DFT results

1. GaAlNi3Ta (Pmmm), m/n superlattice, m = 1, n = 1: r²SCAN formation enthalpy -0.4 eV/atom
2. PtRhCo8 (P4/m), 1 + 1 superlattice: MACE-MPA-0 (machine-learned potential) bulk modulus B 210 GPa
3. ZrSnO4 (Cmmm), 1 + 1 superlattice: HSE effective mass of electrons 0.39 mₑ
4. MoZrSe4 (Cm): HSE06+D3(BJ) calculated band gap 0.0 eV